First-principles data

MACE-MPA-0 (machine-learned potential) run on Sr₁₂Ag₂AlIn (Cmmm, #65) finished: average volume per atom = 43.0 Å3/atom